DFT results

Formula  Case  Method  Remark  Initial-state O 1s core-level binding energy shift relative to the O average in the defect-free film [eV]  O 1s binding energy shift without final-state effects, relative to the same atom in the absence of the defect [eV]
amorphous InGaZnO4 cooled from the melt at 270 K/ps  O atom (bonded to 1 In and 2 Ga; 2.93 Å from the defect) at interstitial H (charge -1; as H on metal; nearest metals Zn at 1.6 Å, In at 2.1 Å, Ga at 2.3 Å, Ga at 2.9 Å and Ga at 3.0 Å)  DFT-r2SCAN  not checked against measurements; a learned potential made the glass; usually not the lowest form at this charge; without the cell's charged background, about 0.2 eV higher per unit of positive charge; with the core hole its sign may differ  0.14  -0.15